First-principles data

* CuAu2NiIn (P3m1), on the lattice of CuAu2AgIn: BEEF-vdW computed band gap 0.00 eV
* RuTi$_{4}$ (No. 166): HSE06 computed band gap 0.00 eV
* AlNi$_{2}$Mo (No. 123), shear strain of +3% between the [110] and [001] directions: PBEsol computed band gap 0.00 eV
* NiMo (No. 51), keeping the MoPt lattice: r2SCAN+rVV10 computed band gap 0.00 eV